DFT results

With GGA-PBEsol, we obtain for Na3LiH8N4 in C2 a mean Na–neighbor distance (10 nearest neighbors) of 2.593 Å and a mean Li–neighbor distance (10 nearest neighbors) of 2.308 Å. With GGA-PBEsol, we obtain for Na₃Li₃ZnGa₂ in Cm, No. 8 a mean Na–neighbor distance (10 nearest neighbors) of 3.181 Å and a mean Li–neighbor distance (10 nearest neighbors) of 3.133 Å.